First-principles data

At the r2SCAN+rVV10 level, a neutral Pd vacancy (VPd) in PdCs₃H₅ in P4/mbm, #127 (36-site supercell) shows a net spin moment of the cell of 0.000 μB and a largest spin moment on one atom of 0.000 μB.
At the r2SCAN+rVV10 level, Sn substituting for V in Sr3V2O8 in R-3m (12.5% Sn) shows a net spin moment of the cell of 1 μB.